When InAlN₂ (space group P3m1, #156) is calculated with HSE06 hybrid DFT, the theoretical min. direct gap is 1.969 eV. In the lab, Al0.5In0.5N (alloy, wurtzite, P63mc) shows an optical gap of 2.56 eV (film, sputtered on sapphire, degenerate n-type 10^20-10^21 cm-3, Burstein-Moss shifted).
When V₂CoNiSi₈ (space group R3m, #160) ((0001) plane strained biaxially by +2%, remaining dimensions unchanged) is calculated with DFT (PBEsol), the near-Fermi-level density of states (DOS, window half-width ≈ 0.4 eV) is 0.489 states/eV per atom.
When CdSnO₃ (space group R32, #155) (-1.5% biaxial strain parallel to (0001)) is calculated with MACE-MPA-0 (machine-learned potential), the minimum optical phonon frequency ω_min at the Γ point (imaginary modes negative) is 80.51 1/cm.
We ran MACE-MPA-0 (machine-learned potential) on InAl₅PAs₅ (space group Cm, #8) (remark: without LO-TO splitting) and found that its highest optical phonon frequency at Γ is 385 1/cm.
When NiGa₂S₄ (space group C2/m, #12) (uniaxial strain ∥ [010]: +1.5%, transverse dimensions constant) is calculated with rev-vdW-DF2, the largest local magnetic moment (spin contribution) is 1.084 μB, the E_strain is 1.352 meV/atom and the uniaxial normal stress (compression negative) is 1.650 GPa.
We ran rev-vdW-DF2 on WMo3S8 (space group Pmm2) (-1% biaxial strain in the (010) plane) and found that its theoretical min. direct gap is 1.390 eV.
We ran optB88-vdW on La3Ti2N3O4 (space group Immm) and found that its theoretical min. direct gap is 1.054 eV.
When Ge2Sc2Te5 (space group P-3m1) is calculated with HSEsol, the theoretical energy band gap is 1.1 eV.
When CoAgAs4 (space group P21/c) is calculated with SevenNet-l3i5 (machine-learned potential), the formation enthalpy is -0.1 eV per atom.
When VReS₃Te (space group P3m1, #156) (lattice fixed to that of WReS₃Te) is calculated with PBE+D3(BJ), the average nearest-neighbour interatomic distance is 2.421 Å and the average distance from the V site to its 6 nearest neighbors is 2.507 Å.
We ran DFT (PBE) on an ultrathin sheet of SnBiSbTe₄ and found that its CBM depth below vacuum is 4.2 eV.
We ran DFT (PBE) on tetrataenite (NiFe) (+1.5% [001] uniaxial strain) and found that its average lateral strain is -0.481 %.